Calculated properties

Ga4AlP5 in I-4m2, at 1.5 GPa
functional: DFT-HSE06
strong-absorption edge at α = 10 × 10⁴ cm⁻¹: 3.596 eV
reflectance at 589 nm: 26.50 %
real refractive index (589 nm): 3.122
extinction coefficient at 589 nm: 0.000
extinction coefficient at 193 nm: 2.984

ZnGeF6 in P-31c
functional: HSEsol
strong-absorption edge at α = 10 × 10⁴ cm⁻¹: 8.093 eV
reflectance at 589 nm: 3.205 %
real refractive index (589 nm): 1.436
extinction coefficient at 589 nm: 0.000
real refractive index (193 nm): 1.535
extinction coefficient at 193 nm: 0.000

MnSe in P-3m1, -2% biaxial strain in the (0001) plane
functional: r2SCAN+rVV10
strong-absorption edge at α = 10 × 10⁴ cm⁻¹: 2.454 eV
reflectance at 589 nm: 26.54 %
real refractive index (589 nm): 3.108
extinction coefficient at 589 nm: 0.221
real refractive index (193 nm): 2.394
extinction coefficient at 193 nm: 1.463
observed: unstrained MnSe (Fm-3m): refractive index = 3.12 (at 589 nm)

BeMnTe2 in I-42d
functional: DFT-r2SCAN
strong-absorption edge at α = 10 × 10⁴ cm⁻¹: 2.635 eV
reflectance at 589 nm: 26.13 %
real refractive index (589 nm): 3.092
extinction coefficient at 589 nm: 0.001
real refractive index (193 nm): 2.003
extinction coefficient at 193 nm: 2.381

Pb3GeSe4 in I4/mmm
functional: DFT-HSE06
strong-absorption edge at α = 10 × 10⁴ cm⁻¹: 1.455 eV
reflectance at 589 nm: 52.91 %
real refractive index (589 nm): 5.646
extinction coefficient at 589 nm: 1.946
real refractive index (193 nm): 0.783
extinction coefficient at 193 nm: 1.532

cubic SnTe, +0.5% uniaxial strain along [111]
functional: M06-2X
strong-absorption edge at α = 10 × 10⁴ cm⁻¹: 2.435 eV
reflectance at 589 nm: 48.93 %
real refractive index (589 nm): 5.655
extinction coefficient at 589 nm: 0.001
real refractive index (193 nm): 0.577
extinction coefficient at 193 nm: 3.041
observed: unstrained SnTe (rock salt, Fm-3m): refractive index = 6.5 (300 K)

Li9NSe3 in Pm-3m
functional: DFT-HSE06
strong-absorption edge at α = 10 × 10⁴ cm⁻¹: 4.724 eV
reflectance at 589 nm: 13.82 %
real refractive index (589 nm): 2.183
extinction coefficient at 589 nm: 0.000
real refractive index (193 nm): 2.836
extinction coefficient at 193 nm: 1.916

Ba5As2OSe in P4/mmm
functional: TPSSh
strong-absorption edge at α = 10 × 10⁴ cm⁻¹: 2.025 eV
reflectance at 589 nm: 29.19 %
real refractive index (589 nm): 3.229
extinction coefficient at 589 nm: 0.596
real refractive index (193 nm): 1.574
extinction coefficient at 193 nm: 1.346

Na2ScBiSe2S2 in P2/m
functional: LAK
strong-absorption edge at α = 10 × 10⁴ cm⁻¹: 2.835 eV
reflectance at 589 nm: 24.70 %
real refractive index (589 nm): 2.976
extinction coefficient at 589 nm: 0.000
real refractive index (193 nm): 0.998
extinction coefficient at 193 nm: 2.011

Se in P-1, at 1 GPa
functional: rev-vdW-DF2
strong-absorption edge at α = 10 × 10⁴ cm⁻¹: 1.294 eV
reflectance at 589 nm: 39.74 %
real refractive index (589 nm): 3.600
extinction coefficient at 589 nm: 1.653
real refractive index (193 nm): 1.781
extinction coefficient at 193 nm: 1.287
observed: Se (amorphous, glassy) at ambient pressure: refractive index = 2.94 (at 400 nm)

Y6ScGaN8 in P2/m
functional: DFT-PBEsol
strong-absorption edge at α = 10 × 10⁴ cm⁻¹: 1.271 eV
reflectance at 589 nm: 30.11 %
real refractive index (589 nm): 3.123
extinction coefficient at 589 nm: 0.934
real refractive index (193 nm): 2.492
extinction coefficient at 193 nm: 1.546

AuRhO2 in R-3m
functional: mBJ
strong-absorption edge at α = 10 × 10⁴ cm⁻¹: 1.914 eV
reflectance at 589 nm: 36.63 %
real refractive index (589 nm): 3.786
extinction coefficient at 589 nm: 0.995
real refractive index (193 nm): 1.807
extinction coefficient at 193 nm: 1.037

rock-salt ZnS in Fm-3m, -0.8% biaxial strain in the (001) plane
functional: DFT-r2SCAN
strong-absorption edge at α = 10 × 10⁴ cm⁻¹: 2.990 eV
reflectance at 589 nm: 27.86 %
real refractive index (589 nm): 3.236
extinction coefficient at 589 nm: 0.000
real refractive index (193 nm): 1.814
extinction coefficient at 193 nm: 2.463
observed: unstrained ZnS (zincblende, F-43m): refractive index = 2.37 (average index)

CdHfSi2O7 in C2
functional: v2-sregTM
strong-absorption edge at α = 10 × 10⁴ cm⁻¹: 5.286 eV
reflectance at 589 nm: 9.315 %
real refractive index (589 nm): 1.879
extinction coefficient at 589 nm: 0.000
real refractive index (193 nm): 2.307
extinction coefficient at 193 nm: 0.714

Ca3WO6 in P21/c, -1.2% uniaxial strain along [100]
functional: DFT-HSE06
strong-absorption edge at α = 10 × 10⁴ cm⁻¹: 5.057 eV
reflectance at 589 nm: 12.00 %
real refractive index (589 nm): 2.060
extinction coefficient at 589 nm: 0.000
real refractive index (193 nm): 1.841
extinction coefficient at 193 nm: 1.579

Ba2BiTaO6 in C2/m, -0.75% uniaxial strain along [001]
functional: evGW0@PBEsol
strong-absorption edge at α = 10 × 10⁴ cm⁻¹: 4.295 eV
reflectance at 589 nm: 14.77 %
real refractive index (589 nm): 2.249
extinction coefficient at 589 nm: 0.000
real refractive index (193 nm): 2.759
extinction coefficient at 193 nm: 1.425

CaCdMo2O8 in I-4
functional: DFT-r2SCAN
strong-absorption edge at α = 10 × 10⁴ cm⁻¹: 4.081 eV
reflectance at 589 nm: 15.82 %
real refractive index (589 nm): 2.321
extinction coefficient at 589 nm: 0.000
real refractive index (193 nm): 2.261
extinction coefficient at 193 nm: 0.694

SnCdSSe in P2/m, -2.4% biaxial strain in the (001) plane
functional: HLE17
strong-absorption edge at α = 10 × 10⁴ cm⁻¹: 1.806 eV
reflectance at 589 nm: 43.72 %
real refractive index (589 nm): 4.558
real refractive index (193 nm): 1.010
extinction coefficient at 193 nm: 1.726

Na2MnSnTe4 in P-4
functional: DD-PBE0
remark: doubtful: the result may have an error that comes from the set-up or the analysis
strong-absorption edge at α = 10 × 10⁴ cm⁻¹: 1.271 eV

Mg3SSe2 in Immm
functional: DFT-PBEsol
strong-absorption edge at α = 10 × 10⁴ cm⁻¹: 3.823 eV
reflectance at 589 nm: 22.49 %
real refractive index (589 nm): 2.804
extinction coefficient at 589 nm: 0.000
real refractive index (193 nm): 2.194
extinction coefficient at 193 nm: 2.076

zircon-type ScVO4, -2.4% uniaxial strain along [001]
functional: r2SCANh
strong-absorption edge at α = 10 × 10⁴ cm⁻¹: 4.867 eV
reflectance at 589 nm: 14.49 %
real refractive index (589 nm): 2.229
extinction coefficient at 589 nm: 0.000
real refractive index (193 nm): 2.543
extinction coefficient at 193 nm: 0.939

octahydridosilsesquioxane (Si2O3H2) in R-3
functional: r2SCAN+D3(BJ)
strong-absorption edge at α = 10 × 10⁴ cm⁻¹: 7.812 eV
reflectance at 589 nm: 5.049 %
real refractive index (589 nm): 1.580
extinction coefficient at 589 nm: 0.000
real refractive index (193 nm): 1.790
extinction coefficient at 193 nm: 0.000

GeCl3 in R-3, at 3 GPa
functional: HSE06+D3
strong-absorption edge at α = 10 × 10⁴ cm⁻¹: 5.054 eV
reflectance at 589 nm: 8.936 %
real refractive index (589 nm): 1.853
extinction coefficient at 589 nm: 0.000
real refractive index (193 nm): 2.401
extinction coefficient at 193 nm: 0.181

PoBiBr in P3m1, +3% uniaxial strain along [11-20]
functional: r2SCAN+rVV10
strong-absorption edge at α = 10 × 10⁴ cm⁻¹: 1.817 eV
reflectance at 589 nm: 42.45 %
real refractive index (589 nm): 4.560
extinction coefficient at 589 nm: 0.886
real refractive index (193 nm): 0.671
extinction coefficient at 193 nm: 1.265